Simulation summary

Formula & Space group & Case & Method & Remark & Net moment [μB per atom] \\
\hline
Y$_{3}$MnAl$_{3}$Si$_{2}$ & P$\bar{6}$2m, no. 189 & (10$\bar{1}$0) face, 5.9-Å-thick slab & HSE03 & not the ground state & 0.5 \\
FeMnTa$_2$ & P4/mmm & (1 1 0) surface, 6.4 Å thick layer & PBEsol & - & 0.2 \\
Ni$_8$Co$_2$MnFe & P-31m & - & HSE06 & - & 1.5 \\
Cs2NaTiF6 & Fm-3m & (110) surface, 12.3 Å film & HISS & - & 0.1 \\
NbVO$_4$ & P2/c & (0 0 1) surface, 10.0 Å thick layer & v2-sregTM & - & 0.3 \\
CuPbF$_4$ & C2/m & (1 0 0) surface, 11.7 Å thick layer & HSE06 & - & 0.2 \\
PdNi$_4$Co$_5$Fe$_2$ & C2/m & - & r2SCAN & - & 1.5 \\
V$_3$SrO$_8$ & C2/m & (1 1 0) surface, 14.0 Å thick layer & HSE06 & - & 0.1 \\
Ir$_8$Fe$_3$ & C2/m & (1 0 0) surface, 12.2 Å thick layer & HSE06 & - & 1.1 \\
La3GdCd12 & P-6m2 & - & HISS & - & 0.5 \\
Ni$_2$Pt & - & slab model of the (010) surface, thickness ≈ 11 Å, Pd substituted for the outermost Ni & WC & - & 0.5 \\
CoCu2Al & R3m & (11-20) surface, 6.5 Å film & r2SCAN & - & 0.4 \\
NiFe$_2$Te$_2$ & Ibam & isolated sheet, 2 layers thick & LDA & - & 1.1 \\
Ni$_5$PdFe$_2$ & Pbam & - & EV93 & - & 1.2 \\
MnLi$_2$TeO$_6$ & C2 & - & r2SCAN & - & 0.3 \\
MnSc$_2$Mg$_2$S$_6$ & - & slab model of the (110) surface, slab thickness of about 10 Å, indexed in the ordered cell, S atoms nearest the surface replaced with O & r2SCAN & - & 0.5 \\
Mn2In3 & P4/m & - & HSE06 & not the ground state & 1.7 \\
SmNaSe$_2$ & R-3m & - & PBEsol & - & 1.2 \\
Ni3Cu2 & R-3m & (10-11) surface, 4.3 Å film & r2SCAN & - & 0.5 \\
Ti2PtAl3 & P63/mmc & (10-10) surface, 8.9 Å film & HSE06 & - & 0.4 \\
Ge$_{2}$Mn$_{2}$Tm & I4/mmm & - & MS-PBEl & - & 1.2 \\
CuUGe & P-6m2 & (11-20) surface, 8.2 Å thick layer & LDA & - & 0.8 \\
GdVO$_4$ (gadolinium orthovanadate) & I4$_1$/amd & - & PBEsol+SOC & - & 1.2 \\
Pt$_3$Fe$_2$ & Fdd2 & - & HSE06 & - & 1.6 \\
NiCu$_3$O$_4$ & Fmmm & - & LDA & - & 0.0 \\
ZrTiMn4 & P-3m1 & (10-10) surface, 4.1 Å film & PBEsol & doubtful & 0.9 \\
χ-Fe$_5$C$_2$ & - & (0 0 1) surface, 12.2 Å thick layer & HSE06 & - & 1.8 \\
Fe5Ni3B4 & Amm2 & - & PBEsol & - & 0.7 \\
PbAgDy & P6$_3$mc & - & TASK & - & 1.6 \\
TiCeGe & P4/nmm & (1 0 0) surface, 4.0 Å thick layer & HSE06 & - & 0.7 \\
PtCo$_4$Fe & P6/mmm & (10-10) surface, 3.5 Å thick layer & PBEsol & - & 1.8 \\
Cr$_5$RbS$_8$ & C2/m & - & r2SCAN & - & 1.1 \\